With r2SCAN+rVV10 shifted to the HSE06 gap, we obtain for N2H9AsO4 (P2_1/c) an onset of direct absorption at 1 per μm of 6.70 eV, a computed onset above band gap of 0.60 eV, an onset of direct absorption at 10 per μm of 7.18 eV, a direct absorption at 589 nm of 0.00 per μm and an efficiency of an ideal solar cell 0.5 μm thick by direct absorption of 0.0 %.